DFT results

Crystal & Symmetry & Case & Method & Remark & Formation energy [eV/atom] \\
\hline
hafnium titanium nitride (HfTi$_{2}$N$_{3}$) & C2/m, no. 12 & ordered C2/m structure & RPBE & - & -1.73 \\
zirconium palladium silicide (ZrPdSi$_{2}$) & P4/mmm, no. 123 & - & r2SCAN meta-GGA & doubtful: it includes the strain energy of another functional's geometry & -0.53 \\